Calculated properties

Mg3Ag2Al7 (R-3m) by HSE06 -> DOS within ~0.4 eV of EF 0.288 states/eV per atom
In3GaPSb3 (R3m), neutral Sb vacancy (next to 1 Ga and 3 In), 32-atom cell, from the pure elements by HSE06 (remark: doubtful: it includes the strain energy of another functional's geometry) -> E_f 2.35 eV
Nb5Pt4Cu (P4/mmm), neutral Pt_Cu, 40-atom cell, from the pure elements by r2SCAN+SOC -> E_f -1.68 eV
(010)-oriented NiAgIn2 surface (Imm2), 10.8 Å film by HSE06 (remark: doubtful: it includes the strain energy of another functional's geometry) -> specific surface energy 0.94 J/m^2
Ba2MgAl3Ge4 (P-4m2), neutral Vac_Ge (site 3 of 3), 30-atom cell, from the pure elements by PET-OMAD-S (machine-learned potential) -> E_f 1.97 eV
AmP (Fm-3m), (110) surface, 8.0 Å film by PBEsol -> spin polarization near EF 99.10 %, maximum site-projected spin moment 5.952 μB
(110)-oriented Cs2RuCl6 surface (Fm-3m), 7.2 Å film by PBEsol -> maximum site-projected spin moment 1.297 μB
CaRuGa2 (R-3m), Ir substituting for Ru, 1 in 8 by LDA -> DOS within ~0.4 eV of EF 0.470 states/eV per atom
ScPt2Ag (I4/mmm), Cu_Ag, 1 in 8 by SG4 -> DOS within ~0.4 eV of EF 0.363 states/eV per atom
NaInGe2O6 (C2/c), P_O (2-fold site), 1 in 24 by PBEsol -> total magnetization of the cell 1 μB, maximum site-projected spin moment 0.395 μB
Ge3Si5 (P2/m), Sb_Si (site 3 of 5), 1 in 20 by GFN1-xTB (tight binding) -> theoretical HOMO-LUMO gap 0.000 eV
VW3O8 (Immm) by r2SCAN -> average volume per atom 11.0 Å³ per atom